With ωB97M-V/SMD//B3LYP-D4 with no outer waters, we obtain for [PbCl₄(H₂O)]2− in water (roughly square pyramidal, singlet) a HOMO eigenvalue of -8.543 eV, an E(LUMO) (may correspond to a diffuse state) of 0.658 eV, a ΔE_solv (continuum model) of -690.4 kJ/mol and a μ (center-of-mass origin) of 6.32 D.